| Formula | System | Functional | Remark | net areal density of Ru atoms added per cycle at 200 °C [atoms/nm²] | net areal density of Ru atoms added per cycle at 300 °C [atoms/nm²] | net areal density of Ru atoms added per cycle at 400 °C [atoms/nm²] |
|---|---|---|---|---|---|---|
| thermal ALD of Ru on Ru(0001) from Ru(chd)(CO)3, then HI, then H2 | doses: 10 Pa for 2 s then 100 Pa for 10 s then 100 Pa for 10 s, with 5 s purges, chd: 1,3-cyclohexadiene | a mean-field microkinetic model on RPBE//rev-vdW-DF2 (worse than guessing on published processes) | this model missed its lab check; the model has no sink for the precursor's carbon, so any that stays limits growth; unlimited, CVD-like growth from an endless supply of gas, with solid C favoured | 150 | 2800 | 5100 |